Calculations on CsRbPtP2 in Cmcm with r²SCAN yield a ρ_calc of 5.08 g/cm3, an E_compound − E_competing phases of 13 meV atom⁻¹ and a cohesion energy of 3.43 eV/atom. With r²SCAN+U, we obtain for K2Co2O5 in Aea2 a ρ_calc of 2.74 g/cm3. Calculations on SrNiRhSi2 in I-4m2 with r²SCAN yield a ρ_calc of 5.86 g/cm3, an E_compound − E_competing phases of 59 meV atom⁻¹, a cohesion energy of 4.97 eV/atom and a Fermi-level density of states of 0.65 per eV per atom. With r²SCAN, we obtain for KZn2(BO3)Cl2 in R32 a ρ_calc of 2.67 g/cm3, an E_compound − E_competing phases of -13 meV atom⁻¹ and a cohesion energy of 4.39 eV/atom. Calculations on CsBi2CuS4 in Cmc2_1 with GGA-PBE yield a ρ_calc of 5.59 g/cm3, an E_compound − E_competing phases of 23 meV atom⁻¹ and a cohesion energy of 3.25 eV/atom. Calculations on Ta4W4Mo in P-3m1 with r²SCAN yield a ρ_calc of 17.24 g/cm3, an E_compound − E_competing phases of -30 meV atom⁻¹, a cohesion energy of 7.84 eV/atom and a Fermi-level density of states of 0.56 per eV per atom. With r²SCAN+U, we obtain for Sr2VWO6 in P2_1/c a ρ_calc of 6.82 g/cm3 and an E_compound − E_competing phases of -18 meV atom⁻¹. Calculations on K4(SO4)Te in R3m with r²SCAN+rVV10 yield a ρ_calc of 2.39 g/cm3, an E_compound − E_competing phases of 63 meV atom⁻¹ and a cohesion energy of 3.83 eV/atom. Calculations on SmMgSn in P4/nmm with r²SCAN yield a ρ_calc of 6.14 g/cm3 and a Fermi-level density of states of 0.589 per eV per atom. Calculations on KB2O3F in P6_3 with GGA-PBE yield a ρ_calc of 2.47 g/cm3 and a cohesion energy of 5.94 eV/atom. Calculations on MgSnN2 in I4_1/amd with r²SCAN yield a ρ_calc of 6.36 g/cm3 and a cohesion energy of 4.05 eV/atom. Calculations on IrVO4 in P-421m with GGA-PBE yield a ρ_calc of 8.17 g/cm3, an E_compound − E_competing phases of 68 meV atom⁻¹, a cohesion energy of 5.78 eV/atom and a Fermi-level density of states of 0.07 per eV per atom.